Computed values

Crystal  Symmetry  System  Functional  Remark  Result
monoclinic SnPb5S3Se3  Cm, No. 8  -  HSE  -  50th-percentile optical transition energy 3.151 eV
YSc2Hf3C5N  P1  -  r²SCAN  -  electronic DOS in a window of about ±0.4 eV centered on the Fermi energy 0.378 states/eV per atom; ΔE_mix vs. C2/m YSc2Hf3N6 and C2/m YSc2Hf3C6 -41.85 meV per atom
tetragonal Ca2YAg  P4mm, No. 99  -  GGA-PBEsol  without LO-TO splitting  highest-frequency Γ mode without LO–TO splitting 160 1/cm
monoclinic Ca5MnSe6  C2/m, No. 12  neutral vacancy on the Ca sublattice (V_Ca) (site 1 of 3), 36-atom supercell  DSH  -  theoretical largest Eg near the Fermi energy 2.484 eV; net spin magnetic moment per cell 13 μB; max. atomic spin moment ms 4.749 μB
orthorhombic Gd2B3C2  Cmmm, No. 65  (010) facet, slab thickness = 13.6 Å  r²SCAN  -  net magnetic moment μ 2.1 Bohr magnetons per atom
orthorhombic Y2GaSi2  Immm, No. 71  -  r²SCAN  -  volume per atom 20 Å3/atom
Ca3ZnAl3Ge2  P-62m  -  MACE-MPA-0 (machine-learned potential)  -  compression modulus 52 GPa
tetragonal CaRhGeSi2  I4mm, No. 107  (100) facet, slab thickness = 6.2 Å  WC  doubtful: it includes the strain energy of another functional's geometry  surface energy σ 1.1 J m⁻²